First-principles data

formula  symmetry  case  method  result
Sr3Ga4O9  P-1  Ga 2p3/2 core level  HSE  core-electron binding energy (CEBE) measured from the VB top 1111.67 eV
Zn4TeSe3  P-43m  Zn 2p core level, reference: zinc, in space group 194  r²SCAN  core-electron binding energy (CEBE) measured from the VB top 1021.37 eV; core-level binding energy shift -0.43 eV; core-level shift excluding final-state screening -1.47 eV; screening correction to the initial-state core-level shift 1.04 eV
calcite-type FeBO3  -  Fe 2p3/2 core level  r²SCAN+U  core-electron binding energy (CEBE) measured from the VB top 711.46 eV
SrSnO3  Imma  O 1s core level  HSE  core-electron binding energy (CEBE) measured from the VB top 526.43 eV
CH4CsN3  Pnma  C 1s core level  HSE  core-electron binding energy (CEBE) measured from the VB top 285.41 eV
fluorite ZrO2  -  O 1s core level  HSE  core-electron binding energy (CEBE) measured from the VB top 526.66 eV
Ga3AlP4  I-42m  Al 2p3/2 core level  HSE  core-electron binding energy (CEBE) measured from the VB top 72.48 eV
orthorhombic Sb2S3  -  S 2p3/2 core level  HSE  core-electron binding energy (CEBE) measured from the VB top 160.33 eV
grattarolaite (Fe3O3(PO4))  -  O 1s core level, reference: IrO2, in space group 136  r²SCAN  core-electron binding energy (CEBE) measured from the VB top 528.96 eV; core-level binding energy shift -1.04 eV; core-level shift excluding final-state screening -2.55 eV; screening correction to the initial-state core-level shift 1.51 eV
M-type LuTaO4  -  O 1s core level  HSE  core-electron binding energy (CEBE) measured from the VB top 526.57 eV
Ga8BiAs7  F-43m  Ga 2p core level, reference: gallium, in space group 64  r²SCAN  core-electron binding energy (CEBE) measured from the VB top 1116.88 eV; core-level binding energy shift 0.48 eV; core-level shift excluding final-state screening -0.03 eV; screening correction to the initial-state core-level shift 0.52 eV
CaTa4O11  P6322  Ca 2p3/2 core level  HSE  core-electron binding energy (CEBE) measured from the VB top 343.15 eV
Lu2(CN2)3  R-3c  C 1s core level, reference: graphite, in space group 194  r²SCAN  core-electron binding energy (CEBE) measured from the VB top 285.20 eV; core-level binding energy shift 0.80 eV; core-level shift excluding final-state screening -0.47 eV; screening correction to the initial-state core-level shift 1.27 eV
spinel MnFe2O4  -  Mn 2p3/2 core level  HSE  core-electron binding energy (CEBE) measured from the VB top 637.63 eV
Mg3ZnO4  Cm  Zn 2p3/2 core level  HSE  core-electron binding energy (CEBE) measured from the VB top 1016.14 eV
La2O2Te  I4/mmm  Te 3d core level, reference: NiTe2, in space group 164  r²SCAN  core-electron binding energy (CEBE) measured from the VB top 571.48 eV; core-level binding energy shift -1.14 eV; core-level shift excluding final-state screening -2.30 eV; screening correction to the initial-state core-level shift 1.16 eV